Calculated properties

- CH$_{3}$C(CH)CHC(CH$_{2}$)CH$_{3}$* on Ru(10$\bar{1}$5): optB88-vdW//rev-vdW-DF2 (remark: the same calculation in rev-vdW-DF2 missed its lab check) formation energy (against CH4(g) and H2(g)) 4.35 eV
- V_O defect in the interface region of a-Al$_{2}$O$_{3}$ on a-InGaZnO$_{4}$, d = 5.1 Å from interface 1 into a-InGaZnO$_{4}$, first shell 2 Ga / 2 Zn, E$_{F}$ = E$_{V}$ (a-InGaZnO$_{4}$), μ ref. O$_{2}$ molecule: HSE06 hybrid DFT (remark: one site in one model; not checked against measurements) formation energy (charge +1) 1.60 eV, formation energy (charge 0) 4.06 eV
- O-site Cl dopant in amorphous InGaZnO (In/Ga/Zn = 3/2/1), Fermi level at the conduction band edge, reference states ½Cl$_{2}$ and ½O$_{2}$, oxygen site with original nearest neighbors Zn (2.01 Å) and In (2.04, 2.10 Å): DD-PBE0 (remark: a learned potential made the glass; not checked against measurements; one site in one model) formation energy (charge +1) 1.33 eV
- oxygen vacancy in amorphous mixed In–Zn oxide, metal ratio In:Zn = 5:1, mean over sites, Fermi level at the conduction band minimum, against ½O$_{2}$: DD-PBE0 (remark: a learned potential made the glass; not checked against measurements; some of its traps are shallow in r2SCAN, and may ionise in a larger cell) formation energy (charge 0) 3.17 eV
- CH$_{3}$CHC(O)CHCHCCH* on Mo(110): r²SCAN+rVV10//rev-vdW-DF2 (remark: the same calculation in rev-vdW-DF2 missed its lab check) formation energy (against CH4(g), H2O(g) and H2(g)) 4.81 eV
- O_i in a-InGaZnO$_{4}$ (quench rate 270 K/ps), at a site where it rests at charge 0 as a peroxide ion, with O bonded to Ga at 1.98 Å, Ga at 2.12 Å, and O bonded to In at 2.09 Å, In at 2.22 Å, Fermi level at the conduction band minimum, against ½O2: HISS (remark: a learned potential made the glass; not checked against measurements, and a related check on crystals missed; one site in one model) formation energy (charge 0) 0.83 eV, formation energy (charge -2) -2.48 eV
- CH$_{3}$C(CH)CH$_{3}$ adsorbate on γ-phase TiAl(110) with Al termination: rev-vdW-DF2 (remark: this method missed its lab check) formation energy (against CH4(g) and H2(g)) 3.01 eV
- Cl-doped amorphous In-Zn-O (one Cl_O, In:Zn = 1:5), O site, originally CN = 4 with r(O–Zn) = 1.98, 2.01 Å and r(O–In) = 2.16, 2.23 Å, E$_{C}$ − E$_{F}$ = 0, w.r.t. ½Cl$_{2}$ and ½O$_{2}$: HSE06 (relaxed in HSE06) (remark: a learned potential made the glass; not checked against measurements; one site in one model) formation energy (charge +1) 1.30 eV
- AlH(acac) adsorbed on Rh(111), acac: acetylacetonate: optB88-vdW//rev-vdW-DF2 (remark: the same calculation in rev-vdW-DF2 missed its lab check) formation energy (against Al(s), CH4(g), H2O(g) and H2(g)) 0.91 eV
- an interstitial N2 molecule in amorphous In-Ga-Zn oxide (In:Ga:Zn = 4:1:1), at a site beside a void where it rests at charge 0 as an N2 molecule, with N bonded to no metal, and N bonded to no metal, Fermi level at the conduction band minimum, against N2 gas: r2SCAN meta-GGA (remark: a learned potential made the glass; not checked against measurements; without dispersion; one site in one model) formation energy (charge 0) 1.14 eV
- CH$_{3}$C(O)CC(CH$_{2}$)O* on Ir(211): RPBE//rev-vdW-DF2 (remark: the same calculation in rev-vdW-DF2 missed its lab check) formation energy (against CH4(g), H2O(g) and H2(g)) 6.72 eV
- fluorine interstitial (F_i) in a-In-Ga-Zn-O with In:Ga:Zn = 5:1:6, site occupied as fluoride at defect charge -1, Zn cations 1.95, 2.05 and 2.12 Å from F, electron chemical potential at the CBM, ½F$_{2}$ reference state: r2SCAN meta-GGA (remark: a learned potential made the glass; not checked against measurements; one site in one model) formation energy (charge -1) -3.27 eV